Ni<sub>7</sub>Ir<sub>2</sub>Cu<sub>2</sub> (space group P-1) by DFT (r2SCAN) => net magnetization 0.59 μ_B/atom
YZr2Zn (space group P4mm) by DFT (r2SCAN) => net magnetization 0.14 μ_B/atom
BaCu<sub>2</sub>(PO<sub>4</sub>)<sub>2</sub>·H<sub>2</sub>O (space group P2<sub>1</sub>2<sub>1</sub>2<sub>1</sub>) by r2SCAN+U => net magnetization 0.00 μ_B/atom
Sr<sub>4</sub>Fe<sub>3</sub>MoO<sub>12</sub> (space group P4/mmm) by r2SCAN+U => net magnetization 0.20 μ_B/atom
Fe<sub>2</sub>(C<sub>2</sub>O<sub>4</sub>)(HPO<sub>4</sub>)<sub>2</sub>·2H<sub>2</sub>O (space group P-1) by r2SCAN+U+rVV10 => net magnetization 0.00 μ_B/atom
NaMnPaN<sub>3</sub> (space group C2/m) by DFT (r2SCAN) => net magnetization 0.00 μ_B/atom
La<sub>4</sub>Mg<sub>3</sub>Fe<sub>2</sub> (space group P2/m) by DFT (r2SCAN) => net magnetization 0.00 μ_B/atom
MoCrIr6 (space group P-6m2) by DFT (r2SCAN) => net magnetization 0.17 μ_B/atom
HfNb3S6 (space group P6322) by DFT (r2SCAN) => net magnetization 0.09 μ_B/atom
FeNiPd (space group I4mm) by DFT (r2SCAN) => net magnetization 1.37 μ_B/atom
K<sub>3</sub>LiRhO<sub>4</sub> (space group C2/c) by DFT (r2SCAN) => net magnetization 0.00 μ_B/atom
Pu3V2N6 (space group I4/mmm) by DFT (r2SCAN) => net magnetization 0.54 μ_B/atom